Simulation summary

Compound & System & Theory & Remark & Core-level Ga 2p binding-energy shift (relative to its element's mean in the defect-free film) [eV] \\
\hline
a-InGaZnO4 model prepared by cooling at 270 K/ps & Ga atom (neighbours O at 1.84, 1.86, 2.01 and 2.13 Å; H at 1.65 Å; nearest metal Zn at 3.00 Å; 1.65 Å from the defect) at an O vacancy holding two H (charge +2; as one H on metal and a hydroxyl; the missing O was bonded to 2 In, 1 Ga and 1 Zn; nearest metals Ga at 1.7 Å, Zn at 2.2 Å, In at 2.3 Å, In at 2.3 Å and In at 3.7 Å) & HSE06 ΔSCF on r2SCAN geometries & not checked against measurements; a learned potential made the glass; without the cell's charged background, about 0.2 eV higher per unit of positive charge & 0.58 \\